ZrTi2Ni3PdAs4 in Pm was studied in DFT-r2SCAN, where its average net Bader charge per Zr atom equals 1.63 e, its average net Bader charge per Ti atom equals 1.44 e, its average net Bader charge per Ni atom equals -0.14 e, its average net Bader charge per Pd atom equals -0.46 e and its average net Bader charge per As atom equals -0.91 e. Within DFT-r2SCAN, PdSiSe in Pca21 is found to have an average net Bader charge per Pd atom of -0.50 e, an average net Bader charge per Si atom of 1.16 e and an average net Bader charge per Se atom of -0.66 e. Within DFT-r2SCAN, Ca2Au3Ga5 in Cmc21 is found to have an average net Bader charge per Ca atom of 1.40 e, an average net Bader charge per Au atom of -1.25 e and an average net Bader charge per Ga atom of 0.19 e. Within DFT-r2SCAN, ordered BaZn3Ga0.5Al0.5 in C2/m is found to have an average net Bader charge per Ba atom of 1.21 e, an average net Bader charge per Zn atom of -0.41 e, an average net Bader charge per Ga atom of -0.44 e and an average net Bader charge per Al atom of 0.52 e. Rb2SeBr6 in Fm-3m was studied in r2SCAN+rVV10, where its average net Bader charge per Rb atom equals 0.87 e, its average net Bader charge per Se atom equals 0.87 e and its average net Bader charge per Br atom equals -0.43 e. Sr3Al2P4 in C2/c was studied in DFT-r2SCAN, where its average net Bader charge per Sr atom equals 1.46 e, its average net Bader charge per Al atom equals 2.13 e and its average net Bader charge per P atom equals -2.16 e. CaPd6Ga4 in P-6m2 was studied in DFT-r2SCAN, where its average net Bader charge per Ca atom equals 1.45 e, its average net Bader charge per Pd atom equals -0.52 e and its average net Bader charge per Ga atom equals 0.42 e. Within DFT-r2SCAN, Sr6Ir2In in Immm is found to have an average net Bader charge per Sr atom of 1.13 e, an average net Bader charge per Ir atom of -1.98 e and an average net Bader charge per In atom of -2.17 e. Within r2SCAN+rVV10, KGe3As3 in Pnma is found to have an average net Bader charge per K atom of 0.79 e, an average net Bader charge per Ge atom of 0.31 e and an average net Bader charge per As atom of -0.57 e. Ag5Sb in Cmmm was studied in DFT-r2SCAN, where its average net Bader charge per Ag atom equals 0.01 e and its average net Bader charge per Sb atom equals -0.03 e. SrCoSn3 in I4mm was studied in DFT-r2SCAN, where its average net Bader charge per Sr atom equals 1.36 e, its average net Bader charge per Co atom equals -0.57 e and its average net Bader charge per Sn atom equals -0.26 e. Within DFT-r2SCAN, Li4PaSe4 in C2/m is found to have an average net Bader charge per Li atom of 0.89 e, an average net Bader charge per Pa atom of 2.11 e and an average net Bader charge per Se atom of -1.42 e. Within r2SCAN+rVV10, Rb6BaI8 in Fm-3m is found to have an average net Bader charge per Rb atom of 0.83 e, an average net Bader charge per Ba atom of 1.50 e and an average net Bader charge per I atom of -0.81 e. Ti4TaB6 in Cmmm was studied in DFT-r2SCAN, where its average net Bader charge per Ti atom equals 1.31 e, its average net Bader charge per Ta atom equals 1.57 e and its average net Bader charge per B atom equals -1.13 e. KAl9O14 in P2_1/c was studied in DFT-r2SCAN, where its average net Bader charge per K atom equals 0.86 e, its average net Bader charge per Al atom equals 2.58 e and its average net Bader charge per O atom equals -1.72 e. VCuGa in I4mm was studied in DFT-r2SCAN, where its average net Bader charge per V atom equals 0.72 e, its average net Bader charge per Cu atom equals -0.43 e and its average net Bader charge per Ga atom equals -0.28 e. Within DFT-r2SCAN, SrPt4In6 in I-42m is found to have an average net Bader charge per Sr atom of 1.40 e, an average net Bader charge per Pt atom of -1.19 e and an average net Bader charge per In atom of 0.56 e. Within r2SCAN+U, RbSrPuCl6 in P-31c is found to have an average net Bader charge per Rb atom of 0.90 e, an average net Bader charge per Sr atom of 1.64 e, an average net Bader charge per Pu atom of 2.07 e and an average net Bader charge per Cl atom of -0.77 e. Within r2SCAN+rVV10, RbSmHgTe3 in Cmcm is found to have an average net Bader charge per Rb atom of 0.80 e, an average net Bader charge per Sm atom of 1.78 e, an average net Bader charge per Hg atom of 0.00 e and an average net Bader charge per Te atom of -0.86 e. C11H15NO5 in P-1 was studied in r2SCAN+rVV10, where its average net Bader charge per C atom equals 0.58 e, its average net Bader charge per H atom equals 0.06 e, its average net Bader charge per O atom equals -1.19 e and its average net Bader charge per N atom equals -1.29 e. Within DFT-r2SCAN, EuPdCuP2 in I-4m2 is found to have an average net Bader charge per Eu atom of 1.39 e, an average net Bader charge per Pd atom of -0.31 e, an average net Bader charge per Cu atom of 0.25 e and an average net Bader charge per P atom of -0.66 e. Within r2SCAN+rVV10, Rb2UPuS4 in P2/m is found to have an average net Bader charge per Rb atom of 0.79 e, an average net Bader charge per U atom of 1.97 e, an average net Bader charge per Pu atom of 1.76 e and an average net Bader charge per S atom of -1.33 e. Within DFT-r2SCAN, BaAu2Zn5 in Immm is found to have an average net Bader charge per Ba atom of 1.28 e, an average net Bader charge per Au atom of -1.04 e and an average net Bader charge per Zn atom of 0.16 e. Within DFT-r2SCAN, Ca3MgO4 in P4/mmm is found to have an average net Bader charge per Ca atom of 1.51 e, an average net Bader charge per Mg atom of 1.74 e and an average net Bader charge per O atom of -1.57 e. Au7Zn2Ga2 in C2/m was studied in DFT-r2SCAN, where its average net Bader charge per Au atom equals -0.33 e, its average net Bader charge per Zn atom equals 0.63 e and its average net Bader charge per Ga atom equals 0.51 e. Within DFT-r2SCAN, Gd2CoGe2 in C2/m is found to have an average net Bader charge per Gd atom of 1.36 e, an average net Bader charge per Co atom of -0.35 e and an average net Bader charge per Ge atom of -1.19 e. YGa2Sb in P4/mmm was studied in DFT-r2SCAN, where its average net Bader charge per Y atom equals 1.58 e, its average net Bader charge per Ga atom equals -0.37 e and its average net Bader charge per Sb atom equals -0.84 e. La5Ge2Sb in I4/mcm was studied in DFT-r2SCAN, where its average net Bader charge per La atom equals 1.11 e, its average net Bader charge per Ge atom equals -1.83 e and its average net Bader charge per Sb atom equals -1.89 e. Within DFT-r2SCAN, plutonium disilicide in P6/mmm is found to have an average net Bader charge per Pu atom of 1.23 e and an average net Bader charge per Si atom of -0.61 e. Within r2SCAN+rVV10, Y3In3HfTe8 in R-3m is found to have an average net Bader charge per Y atom of 1.82 e, an average net Bader charge per In atom of 0.59 e, an average net Bader charge per Hf atom of 1.86 e and an average net Bader charge per Te atom of -1.14 e. Within DFT-r2SCAN, Ba2Zn2F9 in Pnma is found to have an average net Bader charge per Ba atom of 1.76 e, an average net Bader charge per Zn atom of 1.62 e and an average net Bader charge per F atom of -0.75 e. Within DFT-r2SCAN, Ti3VN4 in Pm-3m is found to have an average net Bader charge per Ti atom of 1.87 e, an average net Bader charge per V atom of 1.59 e and an average net Bader charge per N atom of -1.80 e.